First-principles data

[DFT (r2SCAN)] YNpIr3In (P-3m1): volume = 19 Å³/atom
[DFT (PBE)] tetragonal PdBi2: formation energy = -0.2 eV/atom
[DFT (r2SCAN)] MgMnGe (P4/nmm): formation energy = -0.2 eV/atom
[DFT (PBE)] Lu2O2Te (I4/mmm): formation energy = -2.8 eV/atom
[DFT (r2SCAN)] Na2LiVH6 (P21/c): net magnetic moment = 0.0 μB/atom
[DFT (r2SCAN)] Ca2MnFeO5 (Pmc21): net magnetic moment = 0.0 μB/atom
[r²SCAN+rVV10] Ba2AgBi (Fm-3m): bulk modulus = 31 GPa
[r²SCANh] TlSr2TaO6 (R-3): calculated band gap = 3.8 eV